TlTmS2(0001) (space group R-3m), terminated by half a plane of Tl over S by r2SCAN+rVV10 => surface formation energy 0.33 J/m2
B2 TiCo(1 1 1), terminated by half a plane of Co over Ti by r2SCAN => surface formation energy 2.71 J/m2
fluor-topaz (Al2SiO4F2), (1 0 0) slab, terminated by half a plane of O2F4 over 2 Al by r2SCAN => surface formation energy 1.71 J/m2
YTiRuSi2(1 1 2) (space group I-4m2), terminated by Si over YTiRu by r2SCAN => surface formation energy 1.71 J/m2
infinite-layer SrCuO2(0 0 1), terminated by half a plane of Sr over CuO2 by r2SCAN => surface formation energy 1.31 J/m2
CsKMo3O10(0 1 1) (space group P-1), terminated by O over O and CsO by r2SCAN => surface formation energy 0.22 J/m2
FeCl2·2H2O(0 0 1) (space group C2/m), terminated by Cl over 2 H by r2SCAN+U+rVV10 => surface formation energy 0.45 J/m2
MgAu5Ga(1 1 2) (space group P4/mmm), terminated by 2 Au over MgAuGa by r2SCAN => surface formation energy 0.80 J/m2
C12H6KN4O2S (space group P21/m), (010) surface, ending in O over KC12N4H6S by r2SCAN+rVV10 => surface formation energy 0.16 J/m2
CdZnSe2(1 0 2) (space group I-42d), terminated by Se over Cd2Zn2Se2 by r2SCAN+rVV10 => surface formation energy 0.51 J/m2
Li2TaO3(1 0 5) (space group Immm), terminated by Li over O by r2SCAN => surface formation energy 0.99 J/m2
SrV(PO4)2(0 0 1) (space group C2/m), terminated by half a plane of Sr over O by r2SCAN+U => surface formation energy 0.88 J/m2
CaSi3(1 0 1) (space group I4/mmm), terminated by half a plane of Si over Ca by r2SCAN => surface formation energy 0.79 J/m2
BaTeF6(0 1 0) (space group Fdd2), terminated by F over F by r2SCAN => surface formation energy 0.28 J/m2
ZrCuSi(1 0 1) (space group Pnma), terminated by Zr2Si over Cu by r2SCAN => surface formation energy 2.00 J/m2
HfAu2(1 0 1) (space group I4/mmm), terminated by Au over Hf by r2SCAN => surface formation energy 1.81 J/m2
CuZnF4(1 1 0) (space group C2/c), terminated by F over half a plane of Cu and F by r2SCAN => surface formation energy 0.54 J/m2
Sr2CoMoO6(1 0 -1) (space group P-1), terminated by half a plane of Co over SrO2 by r2SCAN+U => surface formation energy 1.14 J/m2
Lu2Ti2O7 (space group C2/m), (110) surface, ending in O over O and Lu by r2SCAN => surface formation energy 1.24 J/m2
Mg4Nb2O9 (space group P-3c1), (0001) surface, ending in Mg over 3 O by r2SCAN => surface formation energy 1.21 J/m2
NaEu(C2O4)(SO3)·3H2O (space group P-1), (001) surface, ending in C over OH by r2SCAN+rVV10 => surface formation energy 0.32 J/m2
CrNb4S8(0001) (space group P6_3/mmc), terminated by half a plane of Cr over 4 S by r2SCAN => surface formation energy 0.64 J/m2
Sr2IrSi3(0 0 1) (space group Fmmm), terminated by half a plane of Sr over 2 Si by r2SCAN => surface formation energy 1.11 J/m2
D019 Ti3Al(10-11), terminated by TiAl over 2 Ti by r2SCAN => surface formation energy 2.25 J/m2